First-principles data

crystal  symmetry  case  theory  WF [eV]
Ag5Cu  Amm2  (010) surface, 8.4 Å film  DFT (PBEsol)  4.32
Ge1 Hf1 Mo1  Pnma, orthorhombic  (001) surface plane, d_slab = 12.4 Å  BEEF-vdW  4.48
TiTe4  P4/mcc  (110) surface, 18.2 Å film  WC  4.29
BAs  -  (110) film, about 12 Å thick, with N for the outermost As  DFT (PBEsol)  4.79
Au2 In3 Pt1 Y3  P-62m, hexagonal  (10-10) surface plane, d_slab = 13.3 Å  hybrid DFT (HSE06)  3.49
Ta1 W6  -  (10-10)-oriented film, thickness ≈ 10 Å, indexed as {541} in the underlying cubic cell, Re substituted for the outermost W  HISS  4.79
Ir1 Si1 Zr1  Pnma, orthorhombic  (100) surface plane, d_slab = 6.5 Å  SCAN+rVV10  4.77
CaZrP2  R3m  (11-20) surface, 9.4 Å film  DFT (PBEsol)  3.95